Simulation summary

Rb₂TeBr₄I₂ in I4/m, no. 87 | LDA | enthalpy of formation: -1.3 eV atom⁻¹